{"formula": "C14 YOs2", "sg": "P63/mmc", "case": "+2.4% biaxial strain in the (0001) plane", "xc": "r2SCAN meta-GGA", "out-of-plane strain normal to (0001) [%]": -3.316}